Computed values

## CdMgO2 (space group R-3m), (10-10) surface, 3.6 Å film
HSE03 results
theoretical minimum direct energy gap: 1.446 eV

## SrMg2FeH8(10-10) surface (space group P-3m1, No. 164), 7.8-Å-thick slab
HSE06 hybrid DFT results
remark: doubtful
theoretical minimum direct energy gap: 4.039 eV